Calculated properties

Compound & Symmetry & System & Functional & Remark & Result \\
\hline
hexagonal Zr$_6$RhTe$_2$ & P$\bar{6}$2m & isolated Si impurity & r2SCAN & it replaces Te; with a chemical potential of -2.42 eV for the replaced atom & heat of solution from its element -2.41 eV \\
Y7Rh3 & P63mc & dilute Al solute & r2SCAN & it replaces Y; with a chemical potential of -0.11 eV for the replaced atom & heat of solution from its element -0.24 eV \\
IrPdB & Fdd2 & dilute O solute on B's site & r2SCAN & with a chemical potential of -0.81 eV for the replaced atom & heat of solution from its element 1.96 eV \\
orthorhombic LaNi$_2$Al$_3$ & Cmcm & isolated Ca impurity & r2SCAN & it replaces La; with a chemical potential of -0.64 eV for the replaced atom & heat of solution from its element 0.00 eV \\
tetragonal W$_5$Si$_3$ & I4/mcm & isolated P impurity & r2SCAN & it replaces Si; with a chemical potential of -0.47 eV for the replaced atom & heat of solution from its element 0.00 eV \\
NiAs-type PtBi & P63/mmc & dilute Cu solute & r2SCAN & it replaces Pt; with a chemical potential of -0.28 eV for the replaced atom & heat of solution from its element 0.46 eV \\
monoclinic Fe$_6$Ge$_5$ & C2/m & isolated Y impurity & r2SCAN & it replaces Ge; with a chemical potential of 0.0 eV for the replaced atom & heat of solution from its element -0.01 eV \\
hexagonal CoRu$_3$ & P$\bar{6}$m2 & isolated S impurity & r2SCAN & it replaces Co; with a chemical potential of 0.0 eV for the replaced atom & heat of solution from its element 0.45 eV \\
EuCdPb & P63mc & dilute P solute & r2SCAN & it replaces Pb; with a chemical potential of -0.78 eV for the replaced atom & heat of solution from its element -0.80 eV \\
hexagonal Mn$_6$Ge$_2$B & P$\bar{6}$2m & isolated Cu impurity & r2SCAN & it replaces Mn; with a chemical potential of -0.09 eV for the replaced atom & heat of solution from its element 0.51 eV \\
orthorhombic Y$_3$Cu$_4$Ge$_4$ & Immm & isolated Co impurity & r2SCAN & it replaces Cu; with a chemical potential of -0.33 eV for the replaced atom & heat of solution from its element 0.01 eV \\
hexagonal close-packed Zr & - & isolated Ir impurity & r2SCAN & it replaces Zr & heat of solution from its element -0.48 eV; heat of solution at saturation 1.82 eV; change of volume -15.7 Å³ per solute atom; strongest binding with a neighbouring vacancy 0.46 eV \\